Computed values

rev-vdW-DF2 run on Hf2PdCu (space group P4/mmm, tetragonal), (110) surface plane, 9.2 Å film (remark: doubtful: it includes the strain energy of another functional's geometry) finished: surface energy σ = 1.9 J/m2
DFT (r2SCAN) run on Ca4Pt3 (space group R-3m, rhombohedral), (0001) surface plane, 7.9 Å film finished: surface energy σ = 0.6 J/m2
DFT (PBEsol) run on LaTaO4 (space group I4_1/a, tetragonal), (001) surface plane, 8.6 Å film finished: surface energy σ = 0.8 J/m2
PBEsol+D3 run on K4OBr2 (space group I4/mmm, tetragonal), (100) surface plane, 10.2 Å film (remark: doubtful: it includes the strain energy of another functional's geometry) finished: surface energy σ = 0.4 J/m2
DFT (PBEsol) run on ordered CdS0.25Se0.5Te0.25 (space group I-42m, tetragonal), (100) surface plane, 6.1 Å film finished: surface energy σ = 0.3 J/m2
rMS-RPBEl run on Ta2Ru3 (space group I4/mmm), (110) surface, 4.5 Å film (remark: doubtful: it includes the strain energy of another functional's geometry) finished: surface energy σ = 2.3 J/m2
DFT (r2SCAN) run on MgPb2Sn2S5 (space group R3m), (11-20) surface, 4.0 Å film finished: surface energy σ = 0.1 J/m2
r²SCAN+rVV10 run on PdNi4Cu4 (space group I4/mmm, tetragonal), (100) surface plane, 7.6 Å film finished: surface energy σ = 2.2 J/m2
MACE-MPA-0 (machine-learned potential) run on NiSnSb (space group Pmn21), (100) surface, 10.3 Å film finished: surface energy σ = 0.7 J/m2
DFT (r2SCAN) run on KInSbH (space group R3m, rhombohedral), (11-20) surface plane, 11.3 Å film finished: surface energy σ = 0.4 J/m2
DFT (PBEsol) run on HfTi4C2N3 (space group C2/m, monoclinic), (001) surface plane, 9.7 Å film finished: surface energy σ = 2.6 J/m2
HSE12s run on ZrCu2Sn (space group P6_3/mmc, hexagonal), (10-10) surface plane, 11.1 Å film (remark: doubtful: it includes the strain energy of another functional's geometry) finished: surface energy σ = 1.8 J/m2
DFT (r2SCAN) run on Ta2W (space group P-3m1, trigonal), (11-20) surface plane, 9.1 Å film finished: surface energy σ = 2.8 J/m2
DFT (PBEsol) run on LaAsS (space group Pnma), (010) surface, 7.9 Å film finished: surface energy σ = 1.0 J/m2
SevenNet-0 (machine-learned potential) run on Mg3Pd4Al2 (space group P-3m1, trigonal), (0001) surface plane, 8.4 Å film finished: surface energy σ = 0.8 J/m2
MS1 run on Mg5In (space group R32, rhombohedral), (10-10) surface plane, 9.5 Å film (remark: doubtful: it includes the strain energy of another functional's geometry) finished: surface energy σ = 0.7 J/m2